According to PBEsol, neutral v_Nb in VTa4NbC6 (No. 156) (supercell of 48 atoms) has a density of states within about 0.4 eV of the Fermi level of 0.325 states/eV per atom.